- cubic yttrium oxide, Al on the Y site adjacent to Hf on the Y site, charge 0, spin 1/2, on the Y site with 6 O at a mean 2.28 Å and the Y site with 6 O at a mean 2.28 Å, about C1 symmetry, nucleus: Y with 6 O at 2.26 to 2.35 Å, 3.8 Å from the atom with the most spin: r2SCAN on HSE06 geometries (remark: hardly checked against measurements for such a metal; the orbital term is left out, and may be large; the isotropic part lacks core polarization) isotropic part of the ⁸⁹Y hyperfine tensor -18.6 MHz, A_dip(⁸⁹Y) (A∥ = A_iso + 2A_dip) -2.79 MHz